Crystal; Symmetry; System; Method; Remark; Result
BeNaP; P4/nmm; -; PBEsol; without LO-TO splitting; top zone-centre optical mode 592 cm-1
Pd5Sn; Cmmm; (100) surface, 8.0 Å film; HISS; -; electron work function 4.87 eV
Ir₃Mo; P6₃/mmc; (0001)-oriented surface, film thickness 6.6 Å; optB88-vdW; -; DOS near E_F (about ±0.2 eV) 0.707 states/eV per atom
AuV₈; I4/mmm; (110)-oriented surface, film thickness 18.8 Å; r2SCAN; -; electron work function 4.66 eV
Zn₄BeSe₃Te₂; Imm2; Li_Zn center (site 2 of 4), 1 of 12 replaced; HSE06; doubtful; "total magnetic moment per cell 0.000 μB; max. atomic spin moment m_s 0.000 μB"
YGa3; R-3m; -; WC; -; DOS near E_F (about ±0.4 eV) 0.339 states/eV per atom
NiIr₃; I4/mmm; (100)-oriented surface, film thickness 3.7 Å; r2SCAN; -; "average distance from each atom to its closest neighbor 2.507 angstrom; distance between the top and bottom atomic planes of the slab 1.807 angstrom; shortest interatomic distance 2.507 angstrom"
SiGe; R3; neutral Ge vacancy (next to 4 Si), 32-atom cell, Si-rich; OFR2; doubtful: it includes the strain energy of another functional's geometry; defect formation enthalpy ΔH_f 2.00 eV
La3Bi2Te; P-3m1; (11-20) surface, 9.2 Å film; LDA; -; DOS near E_F (about ±0.2 eV) 0.495 states/eV per atom
WNb; -; (111) thin film, t ≈ 7 Å, outermost Nb atoms replaced with Mo; r2SCAN; -; DOS near E_F (about ±0.2 eV) 0.811 states/eV per atom
Co₅Ir₂; C2/m; (001)-oriented surface, film thickness 11.2 Å; mTASK; -; net spin moment 1.81 μB/atom
PtNbSi; Pnma; (010)-oriented surface, film thickness 9.5 Å; PBEsol; -; DOS near E_F (about ±0.2 eV) 0.720 states/eV per atom